CuPd5Sc2 in Pbam
functional: DFT (r2SCAN)
cell volume per atom: 15.3 Å3/atom

GaAgCaSr in F-43m
functional: DFT (r2SCAN)
cell volume per atom: 27.1 Å3/atom